Task: estimate the PET-OMat-S+D3(BJ) (machine-learned potential) result for Au2HgGeS2Se2 (space group C2).
Answer: ΔEf -0.14 eV atom⁻¹

Task: estimate the r2SCAN meta-GGA result for orthorhombic Hg3Se2Te (space group Imm2, orthorhombic).
Answer: ΔEf -0.23 eV atom⁻¹

Q: What does HSE06 hybrid DFT give for orthorhombic Sc2TiCu3 (space group Cmmm, orthorhombic) (remark: doubtful)?
A: The ΔEf is -0.19 eV atom⁻¹.

Task: estimate the TM result for orthorhombic HfTiGe (space group Ima2, orthorhombic).
Answer: ΔEf -0.72 eV atom⁻¹

Task: estimate the DFT-LDA result for orthorhombic W2Ru3Ir3 (space group Amm2, orthorhombic) (remark: doubtful: it includes the strain energy of another functional's geometry).
Answer: ΔEf -0.28 eV atom⁻¹

Q: What does MACE-MPA-0+D3(BJ) (machine-learned potential) give for monoclinic SrCaZnTeO6 (space group Cm, monoclinic)?
A: The ΔEf is -2.26 eV atom⁻¹.

Q: What does r2SCAN+SOC give for rhombohedral Sr3GeN3 (space group R-3, rhombohedral)?
A: The ΔEf is -0.81 eV atom⁻¹.

Q: What does AM05+SOC give for TaW3 (space group Immm) (remark: doubtful: it includes the strain energy of another functional's geometry)?
A: The ΔEf is -0.07 eV atom⁻¹.

Q: What does r2SCAN+rVV10 give for BaRh2Sb (space group R-3m)?
A: The ΔEf is -0.61 eV atom⁻¹.

Task: estimate the HSE06 hybrid DFT result for orthorhombic Eu2Ag2Al (space group Immm, orthorhombic).
Answer: ΔEf -0.29 eV atom⁻¹

Q: What does r2SCAN meta-GGA give for triclinic Ag2GaBSe3S (space group P1, triclinic)?
A: The ΔEf is -0.38 eV atom⁻¹.

Q: What does WC give for orthorhombic K2Au2Se3S (space group Amm2, orthorhombic) (remark: doubtful: it includes the strain energy of another functional's geometry)?
A: The ΔEf is -0.56 eV atom⁻¹.

Q: What does HSE06 hybrid DFT give for hexagonal Ca2Cu2BiAs (space group P-6m2, hexagonal)?
A: The ΔEf is -0.73 eV atom⁻¹.

Q: What does PBEsol+D3(BJ) give for LuCaPO (space group R-3m) (remark: doubtful: it includes the strain energy of another functional's geometry)?
A: The ΔEf is -1.99 eV atom⁻¹.

Task: estimate the DFT-LDA result for cubic LiPtIn2 (space group Fm-3m, cubic).
Answer: ΔEf -0.57 eV atom⁻¹

Task: estimate the SG4 result for tetragonal MgAu2GeS4 (space group I-4, tetragonal) (remark: doubtful: it includes the strain energy of another functional's geometry).
Answer: ΔEf -0.33 eV atom⁻¹